| compound | space group | system | theory | result |
|---|---|---|---|---|
| GeO4Ru | Cmmm | (010) facet, 9.5 Å film | GGA-PBEsol | D(E) averaged from about 0.2 eV below to about 0.2 eV above EF 0.589 states/eV per atom |
| Ge2NbSi2W | Amm2 | (010) facet, 7.0 Å film | GGA-PBEsol | D(E) averaged from about 0.2 eV below to about 0.2 eV above EF 0.699 states/eV per atom |
| ordered NbAs0.5P0.5 | Imm2 | (010) facet, 5.1 Å film | GGA-PBE | D(E) averaged from about 0.2 eV below to about 0.2 eV above EF 0.966 states/eV per atom |
| Co2Pd | Immm | - | GGA-PBEsol | D(E) averaged from about 0.2 eV below to about 0.2 eV above EF 1.109 states/eV per atom; average vF 2.879 10⁵ m/s; spin polarization around the Fermi energy -75.96 %; largest atomic spin magnetic moment 1.757 Bohr magnetons |
| NTi | - | - | DFT-LDA | D(E) averaged from about 0.2 eV below to about 0.2 eV above EF 0.421 states/eV per atom; average vF 7.070 10⁵ m/s |
| C3MoSi2 | Imm2 | (010) facet, 19.2 Å film | GGA-PBEsol | D(E) averaged from about 0.2 eV below to about 0.2 eV above EF 0.408 states/eV per atom |
| Cu2NiSn | Cmcm | - | GGA-PBEsol | D(E) averaged from about 0.2 eV below to about 0.2 eV above EF 0.449 states/eV per atom |
| Fe2CoNi | Imm2 | (100) surface, 6.2 Å film | DFT-LDA | D(E) averaged from about 0.2 eV below to about 0.2 eV above EF 1.030 states/eV per atom; spin polarization around the Fermi energy -64.90 %; largest atomic spin magnetic moment 3.026 Bohr magnetons |
| PdNiGeSi | Pmn21 | - | GGA-PBEsol | D(E) averaged from about 0.2 eV below to about 0.2 eV above EF 0.298 states/eV per atom |
| As2W | C2/m | - | GGA-PBEsol | D(E) averaged from about 0.2 eV below to about 0.2 eV above EF 0.390 states/eV per atom |
| ordered Hf1.5Ti0.5CN | P4mm | (110) facet, 11.4 Å film | r²SCAN | D(E) averaged from about 0.2 eV below to about 0.2 eV above EF 0.224 states/eV per atom |
| Mo3Ta2W2 | C2/m | - | GGA-PBEsol | D(E) averaged from about 0.2 eV below to about 0.2 eV above EF 0.436 states/eV per atom |